Q: What does r2SCAN give for monoclinic Sr2Al2GeO7 in P21 (at T = 600 K)?
A: The 50% quantile of the κ_L-weighted phonon frequency distribution is 53 cm-1 and the 90% quantile of the κ_L-weighted phonon frequency distribution is 286 cm-1.

Task: estimate the r2SCAN result for rhombohedral gold scandium sulfide AuScS2 in R-3m (at T = 600 K).
Answer: 50% quantile of the κ_L-weighted phonon frequency distribution 45 cm-1 and 90% quantile of the κ_L-weighted phonon frequency distribution 181 cm-1

Q: What does r²SCAN+rVV10 give for orthorhombic RbEuSiS4 in P212121 (at T = 600 K)?
A: The 50% quantile of the κ_L-weighted phonon frequency distribution is 29 cm-1 and the 90% quantile of the κ_L-weighted phonon frequency distribution is 62 cm-1.

Q: What does r²SCAN+rVV10 give for monoclinic manganese platinum selenide Mn2PtSe6 in C2/m (at T = 600 K)?
A: The 50% quantile of the κ_L-weighted phonon frequency distribution is 51 cm-1 and the 90% quantile of the κ_L-weighted phonon frequency distribution is 103 cm-1.

Q: What does r²SCAN+rVV10 give for orthorhombic BiOF in Pnma (at T = 300 K)?
A: The 50% quantile of the κ_L-weighted phonon frequency distribution is 56 cm-1 and the 90% quantile of the κ_L-weighted phonon frequency distribution is 335 cm-1.

Task: estimate the r2SCAN result for cubic barium platinum hafnium oxide Ba2PtHfO6 in Fm-3m (at T = 600 K).
Answer: 50% quantile of the κ_L-weighted phonon frequency distribution 78 cm-1 and 90% quantile of the κ_L-weighted phonon frequency distribution 237 cm-1

Q: What does r2SCAN give for DyAlO3 in Pnma (at 600 K)?
A: The 50% quantile of the κ_L-weighted phonon frequency distribution is 73 cm-1 and the 90% quantile of the κ_L-weighted phonon frequency distribution is 412 cm-1.

Q: What does r²SCAN+rVV10 give for Cu2CrSe4 in I-42m (at 600 K)?
A: The 50% quantile of the κ_L-weighted phonon frequency distribution is 41 cm-1 and the 90% quantile of the κ_L-weighted phonon frequency distribution is 99 cm-1.

Task: estimate the r2SCAN result for D022 TaNi3 in I4/mmm (at 300 K).
Answer: 50% quantile of the κ_L-weighted phonon frequency distribution 101 cm-1 and 90% quantile of the κ_L-weighted phonon frequency distribution 195 cm-1

Q: What does r2SCAN give for trigonal magnesium cadmium oxide MgCd2O3 in P-3m1 (at T = 300 K)?
A: The 50% quantile of the κ_L-weighted phonon frequency distribution is 77 cm-1 and the 90% quantile of the κ_L-weighted phonon frequency distribution is 263 cm-1.

Task: estimate the r2SCAN result for monoclinic Ca2SiO4 in P21/c (at T = 300 K).
Answer: 50% quantile of the κ_L-weighted phonon frequency distribution 71 cm-1 and 90% quantile of the κ_L-weighted phonon frequency distribution 202 cm-1

Q: What does r2SCAN give for monoclinic calcium silver ruthenium oxide Ca2Ag3RuO6 in C2/m (at T = 600 K)?
A: The 50% quantile of the κ_L-weighted phonon frequency distribution is 110 cm-1 and the 90% quantile of the κ_L-weighted phonon frequency distribution is 239 cm-1.